Task: estimate the PBEsol on HSE06 geometries result for Ti on Si's site next to interstitial H in 4H-SiC (P63mc) (4H polytype, charge 0, spin 1/2, on the quasi-cubic site of Si, about Cs symmetry, nucleus: Ti with 1 H at 1.78 Å and 5 C at 1.98 to 2.55 Å, part of the defect and with the most spin) (remark: transition-metal guests' couplings missed their lab check; this charge is never the stable one; much of the isotropic part may be the PAW potential's error; the orbital term is left out, and may be large).
Answer: A$_{iso}$(⁴⁷Ti) 25.5 MHz